A neutral barium-site vacancy (V_Ba) in BaPt2Ga2 in P4/nmm, tetragonal (simulation box of 30 atoms) was studied in r2SCAN, where its electronic density of states near the Fermi level (within about 0.4 eV) equals 0.490 states/eV per atom. A neutral Au-on-Zr antisite in Zr3Pt2AuAl3 in P31m (54-atom cell) was studied in BLYP, where its electronic density of states near the Fermi level (within about 0.4 eV) equals 0.556 states/eV per atom. ordered Zr0.5Ti0.5Se1.5Te0.5 in P3m1, trigonal was studied in r2SCAN (remark: doubtful), where its electronic density of states near the Fermi level (within about 0.4 eV) equals 0.245 states/eV per atom. Within HSEsol, Pb substituting for Bi in Pt5GaBi in P4/mmm (1 in 4) is found to have an electronic density of states near the Fermi level (within about 0.4 eV) of 0.248 states/eV per atom.